Calculated properties

HgZn₂Te₂S (space group Cmc2₁)
functional: r2SCAN+rVV10
cell volume per atom: 26.9 Å3/atom

Sc₂MgGa₂(211) slab (space group P4/mbm)
functional: r2SCAN
surface formation energy: 1.33 J/m²

ZnAl2Te4 (space group I-4)
functional: r2SCAN+rVV10
calculated density: 4.89 g/cm^3
energy relative to competing phases: -23 meV per atom
E_coh per atom: 3.28 eV/atom
measured: density 4.95 g/cm³ (defect chalcopyrite, structure uncertain)

CaZn₇Sn₈As₁₆ (space group I-4)
functional: HSEsol
theoretical VBM–CBM gap: 0.71 eV

RuW7Si16O48 (space group C2)
functional: HSE06
cell volume per atom: 11.3 Å3/atom

MnOs (space group Pmma), transition: Néel
functional: r2SCAN
ΔE (magnetically ordered → spin-disordered): 185 meV per spin
retention of local moment size upon spin disordering: 97 %
pressure change on spin disordering: 0.6 GPa

GeAs₂Se₄ (space group Cm)
functional: rev-vdW-DF2
theoretical VBM–CBM gap: 0.36 eV

Ag₂HgSiSeS₃ (space group Pmn2₁)
functional: r2SCAN+rVV10
compression modulus: 59 GPa

Cs₂LiPSe₄ (space group Fddd)
functional: HSE06
theoretical VBM–CBM gap: 2.86 eV

Ca₃Al₃GeTaO₁₂ (space group Ia-3)
functional: HSE06
theoretical VBM–CBM gap: 6.01 eV

InAsSe (space group Pnma)
functional: r2SCAN+rVV10
cell volume per atom: 26.8 Å3/atom

Li₂SrBi₂ (space group P4/nmm)
functional: HSE06 with spin-orbit coupling
theoretical VBM–CBM gap: 0.00 eV